SevenNet-l3i5 (machine-learned potential) predicts that Mo3PdSe8 [R-3, No. 148] has a formation energy of -0.3 eV per atom.